Calculated properties

rock-salt MgO, Pt<sub>Mg</sub> center, charge 0, spin 1, about Oh symmetry, nucleus: Mg with 6 O at 2.10 to 2.12 Å, 2.99 Å from the atom with the most spin, mean of 12 alike
functional: r2SCAN on HSE06 geometries
e²qQ/h for ²⁵Mg: 1.80 MHz
local spin population from Voronoi analysis: -0.003 electrons